Within r²SCAN with a full core hole, an O atom (neighbours Zn at 1.88 Å (which has 3 O), Ga at 1.97 Å (4 O), Zn at 2.04 Å (4 O), Zn at 2.07 Å (4 O); 2.38 Å from the defect) at an O vacancy (charge +2; the missing O was bonded to 1 Ga and 3 Zn; nearest metals Ga at 2.1 Å, Zn at 2.4 Å, Zn at 2.4 Å, Zn at 2.6 Å and Zn at 2.9 Å) in amorphous 1:3:6 indium-gallium-zinc oxide (remark: such values missed their lab check; a learned potential made the glass; includes a lasting rearrangement of the glass) is found to have a shift in the O K-edge absorption threshold with respect to the same atom without the defect of 0.44 eV and an O K-edge NEXAFS centroid shift referenced to the same atom without the defect of -0.32 eV. In the lab, Si (Fd-3m) shows a defect level below the conduction band of 0.06 eV (for O, donor). Substitutional O in Si (in its lowest form at each charge) was studied in DD-r²SCAN, where its (0/1+) charge transition level above the VBM equals 0.03 eV, its pressure coefficient of ε(+1/0) − EV equals -59 meV/GPa and its rate of change with pressure of EC − ET for the (+1/0) level equals 42 meV/GPa. Zn2Ta in P63/mmc (r2SCAN structure) was studied in r²SCAN with spin–orbit coupling + Boltzmann transport with a constant mean free path (remark: the same calculation in r2SCAN missed its lab check; the mean Hall coefficient's sign depends on the scattering that is assumed), where its ordinary Hall coefficient R0 at 295 K in a weak field parallel to a (negative for electron-like carriers) equals 6.81 ×10⁻¹⁰ m³/C, its low-field ordinary RH (295 K, H ∥ c) equals -4.17 ×10⁻¹⁰ m³/C and its low-field ordinary Hall constant at 295 K, averaged over field directions (positive if hole-like) equals 3.15 ×10⁻¹⁰ m³/C. the gas-phase reaction CoCp(CO)2 → CoCp(CO) + CO was studied in a collision-limit estimate on CCSD(T)//PBE0-D3(BJ) with Lindemann falloff (remark: not checked against measurements; a large T1 diagnostic; the products need a change of spin), where its upper bound on the rate constant as log10(k/s⁻¹), 300 °C, 100 Pa N2 equals 2.2. Within ωB97M-V//ωB97X-D3(BJ), the gas-phase ion-pair dissociation e⁻ + RuF2(OH) → RuF(OH)⁺ + F⁻ + e⁻ (remark: not checked against measurements; a ground state's spin is unsure) is found to have a thermochemical threshold at 0 K of 9.64 eV. Within HISS, a near-interface O vacancy with 2 incorporated H atoms in an amorphous Al2O3/bixbyite In2O3(001) stack (1.9 Å into the amorphous Al2O3 from interface 1) (remark: one site in one model; includes a wider rearrangement of the stack; a lower structure may be missing; not checked against measurements) is found to have a passivation energy gain relative to 2 free H atoms (positive = bound), for charge +2 both with and without the added atoms of 4.12 eV and a binding energy (positive if bound) relative to 2 free H atoms (Fermi level at the CBM of bixbyite In2O3) of 4.12 eV. P42/mnm SnO2 containing 8.6×10²⁰ Cl atoms/cm³ in place of 1.56% of the O atoms (periodic array of neutral dopants, at the undoped r2SCAN lattice, site symmetry mm2, no spin-orbit coupling) was studied in TASK on r²SCAN geometries (remark: not checked against measurements; another form is close in energy, and other methods may prefer it), where its cell volume times rms matrix element of the dopant potential between conduction states separated by 0.66 Å⁻¹ and lying 1.28 eV from the band edge equals 59 eV Å³. one K atom on free-standing pristine monolayer 1T-HfS2 was studied in RPBE on r²SCAN+rVV10 geometries (remark: the same calculation in r2SCAN+rVV10 missed its lab check), where its adsorption energy at the most stable site, relative to the isolated atom (positive = bound) equals 2.34 eV. Antisite N on the O sublattice paired with F on the O site in sinoite (Si2N2O) (charge 0, Cs symmetry, local vibrational mode: the 2nd highest of 2, in a phonon gap) was studied in r²SCAN (remark: its lab check passed, but had no case like this; may lie within the host's longitudinal optical band), where its Δω_harm (¹⁴N → ¹⁵N at the defect N) equals -3.7 1/cm. gaseous Mo(OAc)3⁺ (triplet, cation of: tris(acetato)molybdenum) was studied in ωB97X-D3(BJ), where its Hirshfeld charge of the molybdenum atom equals 0.93 e, its least positive Hirshfeld charge on one acetato ligand equals 0.02 e, its most positive Hirshfeld charge on one acetato ligand equals 0.03 e, its unpaired spin population on molybdenum from Hirshfeld analysis equals 1.72, its lowest Hirshfeld spin population on one acetato ligand equals 0.08 and its highest Hirshfeld spin population on one acetato ligand equals 0.10. one Ne atom on free-standing monolayer h-BN with a four-atom hole (one N and its three neighbours) whose 6 rim atoms each carry one H was studied in HSE06-D3(BJ) on r²SCAN+rVV10 geometries (remark: r2SCAN+rVV10 missed its lab check on the few such cases measured), where its Ead at the equilibrium physisorption distance (negative means bound) equals -0.040 eV. the reaction MoOCl4* → MoOCl3* + Cl* on Mo(110) precovered with 5.3 O per nm² (1.12 nm² cell) was studied in harmonic transition-state theory on RPBE//rev-vdW-DF2 (remark: the layer rearranges into a higher form than its reference, and a lower one may exist; an adsorbed state may be short-lived; it may split as it lands), where its log10 of the forward rate constant in s⁻¹ at 200 °C equals 12.4, its log10 of the forward rate constant in s⁻¹ at 300 °C equals 12.4 and its log10 of the forward rate constant in s⁻¹ at 400 °C equals 12.4. The etch step (*Ge)2GeF2 + HF(g) + H2O(g) → (*Ge)GeF3 + *GeH + H2O(g) (HF breaking the Ge-Ge back bond, with H2O as the proton's relay; once the site has reacted with 1 HF) on Si0.5Ge0.5(100)-(2×1), with one H on each dimer atom (1.22 nm² cell) was studied in rev-vdW-DF2//r²SCAN+rVV10 (remark: r2SCAN+rVV10 missed its lab check on barriers; one random arrangement of the alloy), where its intrinsic activation energy (relative to the adsorbed reactant) equals 1.65 eV, its transition-state energy vs. reactants at infinite separation equals 0.72 eV and its backward barrier from the adsorbed product state equals 1.05 eV. Si-N cleavage in SiH2(NH2)-NHSiH3 (cluster model of H-rich nitride or polysilazane, etchant: OH⁻, solvent: water) (3 further explicit waters, etchant at 1 mol/L, associative path) was studied in ωB97M-V/C-PCM//B3LYP-D4 (remark: this method missed its lab check; ωB97M-V's Si-N barriers are far below those from measured etch rates), where its Gibbs energy of activation at 25 °C taken as the largest increase from the reactants or any preceding minimum equals 47.1 kJ/mol and its common logarithm of the transition-state theory (TST) rate per bond per second in 1 molar etchant at 25 °C equals 4.6. The reaction ZnCl2(N2H4)2* + 2 H* (on O) → Zn vacancy holding 2 H + ZnCl2(N2H4)2(g) at a top Zn atom (originally bonded to 3 O) on bare wurtzite ZnO(10-10) (1.34 nm² cell) was studied in r²SCAN+rVV10 (remark: not checked against measurements; a state may be metastable; the last uptake includes an O atom's return to its site), where its E_des of the etch product equals 3.65 eV. Within transition-state theory on HSE06-D3(BJ)//r²SCAN+rVV10, the reaction Ru(chd)(CO)3 → Ru(chd)(CO)2* + CO (Ru(chd)(CO)3 = tricarbonyl(1,3-cyclohexadiene)ruthenium) at a full inhibitor layer of trimethoxy(propyl)silane (bound by Si(nPr)(OMe)3 + H* → SiC5H13O2* + CH4O; 2.8 per nm²) on amorphous SiO2 with 4.1 OH per nm² (1.45 nm² cell, gas at 10 Pa) (remark: not checked against measurements; from a constrained structure, not a true saddle; one patch of a glass that a learned potential made; the slab has a lower form; with estimated vibrations) is found to have a log k (base 10, k in s⁻¹) for the surface reaction from the adsorbed state at 250 °C of -28.4.